First-principles data

* Fr2CuCl5 in P4/mmm, +0.75% biaxial strain in the (001) plane: HSE06 (remark: doubtful: the k-mesh, or the interpolation on it, may be too coarse) net magnetization 0.19 Bohr magnetons per atom
* C₆H₉N₃S₂ in P2₁, No. 4: r²SCAN+D3(BJ) calculated lowest direct bandgap 2.229 eV